Calculations on Na4CoTeO6 (P2/c) with HSE06 yield a calculated least direct gap of 3.44 eV and a calculated band gap with spin-orbit coupling of 3.37 eV.